Simulation summary

DFT-PBEsol gives SnPbMg2S4 [P2/m, #10] a transverse sound velocity vt of the polycrystalline aggregate of 2.673 km s⁻¹ and a ΘD (elastic) of 320.4 K.
DFT-PBEsol gives Zr3Li [P6_3/mmc, #194] a GH of 25.60 GPa, a Young's modulus (Voigt–Reuss–Hill average) of 68.91 GPa, a C11 of 107.6 GPa, a C12 of 57.81 GPa, a C13 of 57.58 GPa and a C33 of 109.7 GPa.